First-principles data

Nb5Te4 in I4/m, no. 87, As_{Nb} (7-fold site), 1 of 15 replaced
functional: PBEsol
density of states within about 0.4 eV of the Fermi level: 0.617 states/eV per atom